DFT results

Formula	System	Theory	Result
adsorption of Ru(acac)3 on bare Co(0001)	coverage 0.68 per nm², intact	rev-vdW-DF2	shortest bond from adsorbate C to surface Co 1.99 Å
CH₂CN/CoAl(110) with mixed Al/Co termination	-	rev-vdW-DF2	shortest bond from adsorbate C to surface Co 1.92 Å; shortest bond from adsorbate C to surface Al 2.39 Å; shortest bond from adsorbate N to surface Al 1.88 Å; shortest bond from adsorbate N to surface Co 1.93 Å; C-H bond length within the adsorbate 1.09 Å; C-C bond length within the adsorbate 1.35 Å
CH₃N(CH₂)CH₂CHN(CH₂)CH₃/CoSi(100) with mixed Co/Si termination	-	rev-vdW-DF2	shortest bond from adsorbate C to surface Co 1.96 Å; shortest bond from adsorbate N to surface Co 2.02 Å; shortest bond from adsorbate C to surface Si 1.96 Å; longest C-N bond length within the adsorbate 1.50 Å; C-C bond length within the adsorbate 1.52 Å
CpH on the Co/Si-terminated CoSi₂(110) surface	-	rev-vdW-DF2	shortest bond from adsorbate C to surface Co 2.11 Å; shortest bond from adsorbate C to surface Si 1.97 Å; longest C-C bond length within the adsorbate 1.55 Å